Calculated properties

Compound, Space group, System, Theory, Result
Cr₈Cu₃Se₁₆Zn, No. 160, -, r²SCAN, "single-axis rms displacement u_rms (Cu, 298 K) 0.099 angstrom; single-axis rms displacement u_rms (Zn, 298 K) 0.098 angstrom; single-axis rms displacement u_rms (Cr, 298 K) 0.086 angstrom; single-axis rms displacement u_rms (Se, 298 K) 0.086 angstrom"
AsO₅Sb, No. 19, temp. 300 K, r²SCAN, "median phonon group velocity (heat-carrying modes, κ_max direction) 2.4 km s⁻¹; median heat-carrier lifetime in the most thermally conductive direction 18 ps"